α-cristobalite SiO2(101) with 4.9 single silanols per nm², band of the O-H stretch of hydrogen-bonded OH bonded to Si (the higher in wavenumber of 2 such; one mode per cell) at the reacting site after the step Si-O-H* + HfCl4 → Si-O-HfCl3* + HCl (earlier: SiCl4 binds at O-H and loses Cl as HCl, then H2O replaces the grafted group's Cl with OH, releasing HCl (three times)), 1.6 nm² cell | DFT (PBEsol) (remark: not checked against measurements; the product may have lower forms) | infrared intensity (per cell, field normal to the surface): 200 km/mol
Si(110) with adsorbed H covering the rest of the surface, band of the bend of SiH bonded to three Si (4 modes per cell) beside the reacting site before the step Si2H6(g) → SiH3* + SiH3* (at two bonded surface atoms (bare Ge and bare Ge)), supercell cross-section 1.3 nm² | DFT (PBEsol) (remark: not checked against measurements; rough, from few k-points) | infrared intensity (per cell, summed over both in-plane directions): 1100 km/mol
β-Si₃N₄(0001) surface terminated with 6.0 NH₂ and 6.0 NH per nm², band of the antisymmetric C-H stretch of CH3 bonded to N (the lower in wavenumber of 2 such; 2 modes per cell) at the reacting site after the step N-Hf(NH2)(NMe2)2* + NH3 → N-Hf(NH2)2(NMe2)* + HNMe2 (earlier: Hf(NMe2)4 binds at N-H and loses NMe2 as HNMe2, then NH3 replaces the grafted group's NMe2 with NH2, releasing HNMe2), supercell cross-section 1.5 nm² | r2SCAN+rVV10 (remark: not checked against measurements; the product may have lower forms) | infrared intensity (per cell, field normal to the surface): 100 km/mol
OH-terminated amorphous InGaZnO₄ (6.9 OH nm⁻²), band of the antisymmetric deformation of CH3 bonded to Al (4 modes per cell) at the reacting site after the step O-H* + AlMe3 → O-AlMe2* + CH4, supercell cross-section 1.2 nm² | r2SCAN+rVV10 (remark: not checked against measurements; one small patch, and a learned potential made the glass; the product may have lower forms) | infrared intensity (per cell, field normal to the surface): 2.2 km/mol